| Crystal | System | Theory | Remark | Result |
|---|---|---|---|---|
| underdense amorphous InGaZnO4 of density 4.75 g/cm³ | metal atom (of those within 4 Å) whose 1s level changes most at interstitial H (charge +1) | LAK on r2SCAN geometries | such values missed their lab check, which had only other elements; a learned potential made the glass; some sites include a lasting rearrangement of the glass | unsigned ¹¹⁵In QCC (C_Q), avg. of 11 In sites 271 MHz; smallest absolute ¹¹⁵In quadrupole coupling constant C_Q among 11 sites where the atom is In 173 MHz; max. absolute ¹¹⁵In QCC (C_Q, 11 In sites) 360 MHz; SD (1σ) of abs(C_Q) for ¹¹⁵In over 11 In sites 59 MHz; unsigned ¹¹⁵In QCC (C_Q), avg. of the 7 sites with In–O CN of 5 281 MHz; unsigned ¹¹⁵In QCC (C_Q), avg. of the 3 sites with In–O CN of 6 235 MHz |
| a-InGaO (In:Ga = 3:1) | metal atom (of those within 4 Å) whose 1s level changes most at an O vacancy (charge +2) | HSE06 on r2SCAN geometries | such values missed their lab check, which had only other elements; a learned potential made the glass; some sites include a lasting rearrangement of the glass | unsigned ¹¹⁵In QCC (C_Q), avg. of 12 In sites 245 MHz; smallest absolute ¹¹⁵In quadrupole coupling constant C_Q among 12 sites where the atom is In 97 MHz; max. absolute ¹¹⁵In QCC (C_Q, 12 In sites) 436 MHz; SD (1σ) of abs(C_Q) for ¹¹⁵In over 12 In sites 104 MHz; unsigned ¹¹⁵In QCC (C_Q), avg. of the 7 sites with In–O CN of 5 265 MHz; unsigned ¹¹⁵In QCC (C_Q), avg. of the 3 sites with In–O CN of 6 136 MHz |
| amorphous In-Ga-Zn-O (In:Ga:Zn = 3:2:1) | nearest metal to an H on metal at interstitial H (charge -1) | LAK on r2SCAN geometries | such values missed their lab check, which had only other elements; a learned potential made the glass; some sites aren't minima in HSE06; most sites probably have a lower form | unsigned ¹¹⁵In QCC (C_Q), avg. of 4 In sites 278 MHz; smallest absolute ¹¹⁵In quadrupole coupling constant C_Q among 4 sites where the atom is In 179 MHz; max. absolute ¹¹⁵In QCC (C_Q, 4 In sites) 468 MHz; SD (1σ) of abs(C_Q) for ¹¹⁵In over 4 In sites 131 MHz |
| amorphous In-Ga-Zn-O (In:Ga:Zn = 3:1:1) | metal with a share of the trapped electrons at an O vacancy (charge 0) | HSE06 on r2SCAN geometries | such values missed their lab check, which had only other elements; a learned potential made the glass; some sites may ionize in a larger cell; some sites include a lasting rearrangement of the glass | unsigned ¹¹⁵In QCC (C_Q), avg. of 20 In sites 241 MHz; smallest absolute ¹¹⁵In quadrupole coupling constant C_Q among 20 sites where the atom is In 135 MHz; max. absolute ¹¹⁵In QCC (C_Q, 20 In sites) 461 MHz; SD (1σ) of abs(C_Q) for ¹¹⁵In over 20 In sites 88 MHz; unsigned ¹¹⁵In QCC (C_Q), avg. of the 15 sites with In–O CN of 4 235 MHz; unsigned ¹¹⁵In QCC (C_Q), avg. of the 3 sites with In–O CN of 5 174 MHz |
| amorphous In-Ga-Zn-O (In:Ga:Zn = 1:3:2) | nearest metal to an H on metal at interstitial H (charge -1) | HSE06 on r2SCAN geometries | such values missed their lab check, which had only other elements; a learned potential made the glass; some sites include a lasting rearrangement of the glass; most sites probably have a lower form | unsigned ¹¹⁵In QCC (C_Q), avg. of 4 In sites 271 MHz; smallest absolute ¹¹⁵In quadrupole coupling constant C_Q among 4 sites where the atom is In 83 MHz; max. absolute ¹¹⁵In QCC (C_Q, 4 In sites) 400 MHz; SD (1σ) of abs(C_Q) for ¹¹⁵In over 4 In sites 136 MHz |
| a-InGaO (In:Ga = 2:1) | metal atom (of those within 4 Å) whose 1s level changes most at interstitial H (charge +1) | r2SCAN | such values missed their lab check, which had only other elements; a learned potential made the glass; some sites include a lasting rearrangement of the glass | unsigned ¹¹⁵In QCC (C_Q), avg. of 6 In sites 240 MHz; smallest absolute ¹¹⁵In quadrupole coupling constant C_Q among 6 sites where the atom is In 142 MHz; max. absolute ¹¹⁵In QCC (C_Q, 6 In sites) 362 MHz; SD (1σ) of abs(C_Q) for ¹¹⁵In over 6 In sites 89 MHz |
| amorphous In-Ga-Zn-O (In:Ga:Zn = 4:2:3) | nearest metal to an H on metal at an O vacancy holding one H (charge +1) | LAK on r2SCAN geometries | such values missed their lab check, which had only other elements; a learned potential made the glass | unsigned ¹¹⁵In QCC (C_Q), avg. of 7 In sites 190 MHz; smallest absolute ¹¹⁵In quadrupole coupling constant C_Q among 7 sites where the atom is In 149 MHz; max. absolute ¹¹⁵In QCC (C_Q, 7 In sites) 238 MHz; SD (1σ) of abs(C_Q) for ¹¹⁵In over 7 In sites 38 MHz; size of the quadrupole coupling C_Q of ¹¹⁵In (mean over the 4 sites where it's bonded to 4 O and 1 H) 191 MHz; size of the quadrupole coupling C_Q of ¹¹⁵In (mean over the 3 sites where it's bonded to 5 O and 1 H) 190 MHz |
| a-InGaO (In:Ga = 1:2) | nearest metal to an H on metal at interstitial H (charge -1) | HSE06 on r2SCAN geometries | such values missed their lab check, which had only other elements; a learned potential made the glass; some sites include a lasting rearrangement of the glass; most sites probably have a lower form | unsigned ¹¹⁵In QCC (C_Q), avg. of 4 In sites 271 MHz; smallest absolute ¹¹⁵In quadrupole coupling constant C_Q among 4 sites where the atom is In 213 MHz; max. absolute ¹¹⁵In QCC (C_Q, 4 In sites) 384 MHz; SD (1σ) of abs(C_Q) for ¹¹⁵In over 4 In sites 79 MHz |
| amorphous In-Ga-Zn oxide (In:Ga:Zn = 4:1:1) | nearest metal to an H on metal at an O vacancy holding one H (charge -1; with two electrons trapped on metals) | LAK on r2SCAN geometries | such values missed their lab check, which had only other elements; a learned potential made the glass; most sites may ionize in a larger cell; some sites include a lasting rearrangement of the glass; most sites are probably less stable than at charge +1 | unsigned ¹¹⁵In QCC (C_Q), avg. of 4 In sites 228 MHz; smallest absolute ¹¹⁵In quadrupole coupling constant C_Q among 4 sites where the atom is In 115 MHz; max. absolute ¹¹⁵In QCC (C_Q, 4 In sites) 382 MHz; SD (1σ) of abs(C_Q) for ¹¹⁵In over 4 In sites 116 MHz |
| am-In2O3 | nearest metal to an H on metal at an O vacancy holding one H (charge +1) | LAK on r2SCAN geometries | such values missed their lab check, which had only other elements; a learned potential made the glass; some sites include a lasting rearrangement of the glass | unsigned ¹¹⁵In QCC (C_Q), avg. of 12 In sites 187 MHz; smallest absolute ¹¹⁵In quadrupole coupling constant C_Q among 12 sites where the atom is In 58 MHz; max. absolute ¹¹⁵In QCC (C_Q, 12 In sites) 315 MHz; SD (1σ) of abs(C_Q) for ¹¹⁵In over 12 In sites 76 MHz; size of the quadrupole coupling C_Q of ¹¹⁵In (mean over the 5 sites where it's bonded to 4 O and 1 H) 181 MHz; size of the quadrupole coupling C_Q of ¹¹⁵In (mean over the 7 sites where it's bonded to 5 O and 1 H) 192 MHz |
| amorphous In-Zn oxide (In:Zn = 1:5) | metal with a share of the trapped electrons at interstitial H (charge -1; with two electrons trapped on metals) | HSE06 on r2SCAN geometries | such values missed their lab check, which had only other elements; a learned potential made the glass; most sites may ionize in a larger cell; some sites include a lasting rearrangement of the glass; most sites are probably less stable than at charge +1 | unsigned ¹¹⁵In QCC (C_Q), avg. of 5 In sites 253 MHz; smallest absolute ¹¹⁵In quadrupole coupling constant C_Q among 5 sites where the atom is In 128 MHz; max. absolute ¹¹⁵In QCC (C_Q, 5 In sites) 348 MHz; SD (1σ) of abs(C_Q) for ¹¹⁵In over 5 In sites 104 MHz |
| amorphous In-Ga-Zn-O (In:Ga:Zn = 1:1:4) | metal atom (of those within 4 Å) whose 1s level changes most at interstitial H (charge +1) | HSE06 on r2SCAN geometries | such values missed their lab check, which had only other elements; a learned potential made the glass; most sites include a lasting rearrangement of the glass | unsigned ¹¹⁵In QCC (C_Q), avg. of 4 In sites 287 MHz; smallest absolute ¹¹⁵In quadrupole coupling constant C_Q among 4 sites where the atom is In 228 MHz; max. absolute ¹¹⁵In QCC (C_Q, 4 In sites) 379 MHz; SD (1σ) of abs(C_Q) for ¹¹⁵In over 4 In sites 67 MHz |
| amorphous In-Ga-Zn-O (In:Ga:Zn = 3:1:2) | nearest metal to an H on metal at an O vacancy holding two H (charge 0) | HSE06 on r2SCAN geometries | such values missed their lab check, which had only other elements; a learned potential made the glass; some sites include a lasting rearrangement of the glass | unsigned ¹¹⁵In QCC (C_Q), avg. of 5 In sites 200 MHz; smallest absolute ¹¹⁵In quadrupole coupling constant C_Q among 5 sites where the atom is In 111 MHz; max. absolute ¹¹⁵In QCC (C_Q, 5 In sites) 295 MHz; SD (1σ) of abs(C_Q) for ¹¹⁵In over 5 In sites 71 MHz |